First-principles data

TaGe in F-43m by PBE → mass density 8.402 g cm⁻³, mean nearest-neighbour distance 2.534 Å, a 5.853 Å, mean Ta-site bond distance (CN = 4) 2.534 Å
AgGaSeTe in P3m1 by r²SCAN (remark: doubtful) → mean density of states in a window of roughly ±0.2 eV centred on E$_{F}$ 0.046 states/eV per atom
MnFeNi$_{2}$ in Pmmm by RPBE → mean density of states in a window of roughly ±0.2 eV centred on E$_{F}$ 0.826 states/eV per atom, degree of spin polarisation around E$_{F}$ -47.84 %, max. atomic spin moment m$_{s}$ 3.256 μ_B
zinc-blende CdS, under an applied pressure of 2 GPa by PBE (remark: doubtful) → total (electronic + ionic) dielectric constant 9.7; vs measured: CdS (P63mc) at ambient pressure: static permittivity = 8.7 (300 K)